First-principles data

Ti₁₀Pb₄Sr₁₁O₃₅(101) surface (I4) by r2SCAN => E_surf 1.08 J m⁻²